DFT results

[DD-PBE0 + transition-state theory with r²SCAN prefactors] an O vacancy in amorphous InGaZnO4 of low density (5.53 g/cm³), mean over sites (remark: a learned potential made the glass; not checked against measurements): common logarithm of the vacancy jump frequency in s⁻¹ over the lowest barrier, charge state +2, at 100 °C = 3.4, common logarithm of the vacancy jump frequency in s⁻¹ over the lowest barrier, charge state +2, at 250 °C = 6.2, common logarithm of the vacancy jump frequency in s⁻¹ over the lowest barrier, charge state +2, at 400 °C = 7.7